DFT results

## BiNiO₆Ta in P4₂nm
r2SCAN+U results
⟨μ_spin(Ni)⟩ including induced moments: 2 μB